Computed values

Cs2PrSbSe (C2/m)
functional: DFT (PBE)
density: 4.00 g/cm³
energy above competing phases: 115 meV/atom

zinc blende SZn
functional: DFT (r2SCAN)
density: 4.13 g/cm³
energy above competing phases: -599 meV/atom
cohesive energy: 3.19 eV/atom
lab value: density = 4.08 g/cm³ (zincblende, theoretical (fully dense)), cohesive energy = 609 kJ/mol (zinc blende)

molybdenum manganese germanide MoMn2Ge5 (P-4n2)
functional: DFT (r2SCAN)
calculated band gap: 0.00 eV

Fe3H4O8V (Cm)
functional: r²SCAN+U
largest atomic moment: 3.95 μB
magnetisation: 0.00 T
lead of parallel spins over the best other order: -48 meV per magnetic atom

lithium samarium oxide LiSmO2 (Pnma)
functional: DFT (r2SCAN)
remark: 4f levels left out
calculated band gap: 3.12 eV

NaIrP (P4/nmm)
functional: DFT (r2SCAN)
volume: 17.7 Å³ per atom

cesium strontium rhodium arsenide CsSrRh4As4 (P4/mmm)
functional: DFT (r2SCAN)
bulk modulus: 62 GPa

cesium sodium indium hydride Cs2NaInH6 (P-3m1)
functional: DFT (r2SCAN)
magnetic moment: 0.00 μB per atom

CuNbS3 (Pnma)
functional: r²SCAN+rVV10
electron effective mass: 1.56 electron masses

ScNiSi (P63mc)
functional: DFT (r2SCAN)
density: 4.89 g/cm³
energy above competing phases: 81 meV/atom
cohesive energy: 5.28 eV/atom
states at Fermi level: 0.69 per eV per atom

thallium lead selenide Tl4Pb3Se5 (R-3m)
functional: r²SCAN+rVV10
shear modulus: 15 GPa
Young's modulus: 39 GPa

calcium thorium selenide Ca2ThSe6 (I4_1/amd), no spin
functional: r²SCAN+rVV10
formation energy: -1.56 eV per atom

KH3CO (P2_1/m)
functional: DFT (r2SCAN)
formation energy: -0.70 eV per atom

MgTi3C (Pm-3m)
functional: DFT (r2SCAN)
density: 3.90 g/cm³
energy above competing phases: 63 meV/atom
cohesive energy: 5.06 eV/atom
states at Fermi level: 0.56 per eV per atom

scandium platinum boride ScPt3B2 (P6/mmm), no spin
functional: DFT (r2SCAN)
density: 13.34 g/cm³
cohesive energy: 6.09 eV/atom
states at Fermi level: 0.65 per eV per atom

cesium niobium telluride Cs3NbTe4 (Cmc2_1)
functional: DFT (PBE)
magnetic moment: 0.00 μB per atom

ilmenite-type Cl3MnNa
functional: r²SCAN+U fit to orders
magnon bandwidth by the fit to orders: 3 meV
Curie-Weiss temperature by the fit to orders: 14 K
magnon speed by the fit to orders: 0.2 km/s
mean-field Néel temperature by the fit to orders: 16 K
lab value: Curie-Weiss temperature = 1 K (trigonal)

Li3RhGe (R3m)
functional: DFT (PBEsol)
calculated band gap: 0.00 eV

lithium thallium chloride LiTl4Cl5 (P4/m), element: Li
functional: PBEsol, harmonic
lowest optical phonon at Γ (negative if imaginary) by PBEsol: 18 cm⁻¹
highest phonon at Γ without the LO shift by PBEsol: 298 cm⁻¹
lowest phonon among the waves that double the cell (negative if imaginary) by PBEsol: 9 cm⁻¹
most imaginary phonon (negative, or 0 if there is none) by PBEsol: 0 cm⁻¹
top of the phonon spectrum by PBEsol: 327 cm⁻¹
mean phonon frequency by PBEsol: 98 cm⁻¹

KNbF6 (Fm-3m)
functional: hybrid DFT (HSE06)
calculated least direct gap: 7.75 eV

Br2ClV (Fddd)
functional: DFT (r2SCAN)
largest atomic moment: 1.79 μB
magnetisation: 0.00 T
lead of parallel spins over the best other order: -127 meV per magnetic atom

NiIrBe2 (Fm-3m)
functional: DFT (r2SCAN)
bulk modulus: 233 GPa

lithium barium iridium oxide Li2Ba2Ir2O9 (P-3m1)
functional: DFT (r2SCAN)
volume: 13.3 Å³ per atom

Lu2CuFeO5 (Pmn21)
functional: DFT (r2SCAN)
magnetic moment: 0.00 μB per atom

AuLa3Sb2Te3 (Pmmn)
functional: DFT (r2SCAN)
formation energy: -1.43 eV per atom

CCaN2Si2 (Cc)
functional: DFT (r2SCAN)
volume: 11.6 Å³ per atom

mercury titanium nitride Hg2Ti4N3 (P-3m1)
functional: DFT (r2SCAN)
bulk modulus: 164 GPa

lead titanium rhenium oxide Pb2TiReO6 (P-1)
functional: hybrid DFT (HSE06)
largest atomic moment: 1.37 μB
magnetisation: 0.00 T
lead of parallel spins over the best other order: -104 meV per magnetic atom

vanadium oxide V3O5 (Cc)
functional: r²SCAN+U
spin polarisation of a current along its best direction: 0.0 %
largest altermagnetic splitting: 0.00 eV
mean altermagnetic splitting: 0.000 eV

TlTeO3F3 (R3)
functional: hybrid DFT (HSE06)
calculated least direct gap: 2.43 eV

nickel indium sulfide Ni3In2S2 (R-3m)
functional: DFT (r2SCAN)
bulk modulus: 87 GPa

calcium cobalt hydride CaCoH3 (Pm-3m)
functional: DFT (r2SCAN)
largest atomic moment: 1.41 μB
magnetisation: 0.00 T
lead of parallel spins over the best other order: -329 meV per magnetic atom